When cubic ScPdCuIn (F-43m, no. 216) is calculated with r2SCAN, the elastic stiffness C11 is 147 GPa, the elastic stiffness C12 is 105 GPa and the elastic stiffness C44 is 65.0 GPa. We ran r2SCAN on Sr5InAl8 (R-3m) and found that its mean ε2 over 800–2500 nm (interband only, no Drude term) is 35. When tetragonal K4CrS4 (P42/nmc, no. 137) is calculated with r2SCAN+rVV10, the VBM offset between the two spin channels is 0.88 eV and the opposite-spin conduction band edge above the CBM is 0.84 eV. When monoclinic La6S5 (C2/m, no. 12) is calculated with r2SCAN+rVV10, the volume is 27.3 Å3/atom. We ran r2SCAN on tetragonal NiPd2Zn (I4/mmm, no. 139) and found that its interband part of Im ε(ω) at a photon energy of 3 eV is 11 and its interband part of Im ε(ω) at a photon energy of 5 eV is 4.9. We ran r2SCAN on Sc2Pt5Zn (Pbam) and found that its formation enthalpy is -1.13 eV atom⁻¹. When triclinic Ca4Al3CrSiBO14 (P1, no. 1) is calculated with r2SCAN+U, the volume is 12.1 Å3/atom. We ran r2SCAN on YRu6P4 (P-6m2) and found that its electric field gradient V_zz at Y is -3.20 ×10²¹ V/m² and its EFG asymmetry (Y) is 0.00. We ran r2SCAN on NaSr2 (I4/mmm) and found that its formation enthalpy is 0.01 eV atom⁻¹. When tetragonal PdPtZn2 (P4/mmm, no. 123) is calculated with r2SCAN, the interband part of Im ε(ω) at a photon energy of 3 eV is 9.7 and the interband part of Im ε(ω) at a photon energy of 5 eV is 6.2. We ran r2SCAN+U on triclinic CaFe2(P2O7)2 (P-1, no. 2) and found that its effective density of states for holes at T = 300 K is 4.8e+20 cm^-3, its energy offset ΔE to the next same-spin valence band is 0.07 eV and its magnitude of the VBM offset between spin channels is 0.04 eV. When monoclinic MgBi2 (C2/m, no. 12) is calculated with r2SCAN+rVV10, the average Bader volume per Mg atom is 8.2 Å^3 and the average Bader volume per Bi atom is 39.4 Å^3.